Calculated properties

Calculations on Tl2PdO2 (Immm) with DFT (LDA) yield a lowest optical phonon at the zone centre (negative if imaginary) of -40.16 cm⁻¹. Calculations on AlBN2 (R3m) with DFT (r2SCAN) yield a lowest optical phonon at the zone centre (negative if imaginary) of 317.3 cm⁻¹.